Calculations on half-Heusler CoTiSb (space group F-43m, cubic) with rVV10 yield an average volume per atom of 17.4 Å³ per atom. Calculations on Pb3BiV3O12 (space group Cc) with revPBE+D3 yield a heat of formation of -1.82 eV per atom.